Computed values

LuPt2Be intermetallic [Cmcm]
functional: r2SCAN
Lu 5d PDOS per atom integrated over occupied states: 1.9
E_F-referenced center of mass of the occupied Lu 5d partial DOS: -3.41 eV
Lu 4f PDOS per atom integrated over occupied states: 14
E_F-referenced center of mass of the occupied Lu 4f partial DOS: -5.14 eV
Pt 5d PDOS per atom integrated over occupied states: 8.9
E_F-referenced center of mass of the occupied Pt 5d partial DOS: -3.78 eV

Ba3Pd4Sb4 [Pmmm]
functional: r²SCAN+rVV10
Sb 5p PDOS per atom integrated over occupied states: 3.9
E_F-referenced center of mass of the occupied Sb 5p partial DOS: -2.72 eV

C12H16Te2 [P21]
functional: r²SCAN+rVV10
C 2p PDOS per atom integrated over occupied states: 3.2
DOS-weighted average of E − E_VBM over occupied C 2p states: -5.38 eV
H 1s PDOS per atom integrated over occupied states: 0.7
DOS-weighted average of E − E_VBM over occupied H 1s states: -5.79 eV
Te 5s PDOS per atom integrated over occupied states: 1.8
DOS-weighted average of E − E_VBM over occupied Te 5s states: -10.25 eV

Ni6Ga5 intermetallic [C2/m]
functional: r2SCAN
Ni 3d PDOS per atom integrated over occupied states: 8.9
E_F-referenced center of mass of the occupied Ni 3d partial DOS: -2.01 eV
Ga 4s PDOS per atom integrated over occupied states: 1.2
E_F-referenced center of mass of the occupied Ga 4s partial DOS: -7.01 eV
Ga 4p PDOS per atom integrated over occupied states: 2.3
E_F-referenced center of mass of the occupied Ga 4p partial DOS: -4.21 eV

Ba2Mg3GaSn4 [P-4m2]
functional: r2SCAN
Ba 5p PDOS per atom integrated over occupied states: 6.0
E_F-referenced center of mass of the occupied Ba 5p partial DOS: -14.21 eV
Ga 4s PDOS per atom integrated over occupied states: 1.4
E_F-referenced center of mass of the occupied Ga 4s partial DOS: -6.24 eV
Ga 4p PDOS per atom integrated over occupied states: 2.2
E_F-referenced center of mass of the occupied Ga 4p partial DOS: -3.52 eV

MgCdGeCl6 [P4_2nm]
functional: r²SCAN+rVV10
Cd 4d PDOS per atom integrated over occupied states: 10
DOS-weighted average of E − E_VBM over occupied Cd 4d states: -7.53 eV
Ge 4s PDOS per atom integrated over occupied states: 2.0
DOS-weighted average of E − E_VBM over occupied Ge 4s states: -5.48 eV
Ge 4p PDOS per atom integrated over occupied states: 1.5
Cl 3p PDOS per atom integrated over occupied states: 5.6

ScGeO [P4/nmm]
functional: r2SCAN
O 2p PDOS per atom integrated over occupied states: 4.9
E_F-referenced center of mass of the occupied O 2p partial DOS: -5.18 eV

Mn6Ga5 intermetallic [P6_3/mmc]
functional: r2SCAN
Mn 3d PDOS per atom integrated over occupied states: 5.7
E_F-referenced center of mass of the occupied Mn 3d partial DOS: -2.82 eV
Ga 4s PDOS per atom integrated over occupied states: 1.3
E_F-referenced center of mass of the occupied Ga 4s partial DOS: -6.80 eV
Ga 4p PDOS per atom integrated over occupied states: 2.5
E_F-referenced center of mass of the occupied Ga 4p partial DOS: -3.44 eV